crystal & system & theory & remark & reduction of the lattice thermal conductivity at 300 K [%] & added thermal resistivity at 300 K [m K/kW] \\
\hline
4H-SiC & substitutional titanium on the silicon site, 4H polytype, quasi-cubic Si site, charge q = 0, defect density 1 × 10²⁰ cm⁻³, orientation-averaged & HSE06 (partly with r²SCAN force constants) + T-matrix and Boltzmann transport & the same calculation in r2SCAN missed its lab check; from a small supercell, whose images affect the defect strongly & 46 & 1.8 \\